With PBEsol, we obtain for Ca2Ir3Pb (R-3m) a cell volume per atom of 19 Å³ per atom. With PBEsol, we obtain for Ru2NiPt8Au (Pmm2) (2 + 2 superlattice) a cell volume per atom of 15 Å³ per atom. Calculations on MoWB (P4/mbm) (1 + 1 superlattice) with PET-OMAD-S (machine-learned potential) yield a cell volume per atom of 12 Å³ per atom. With PBEsol, we obtain for PdPbS (Pca2_1) a cell volume per atom of 20 Å³ per atom.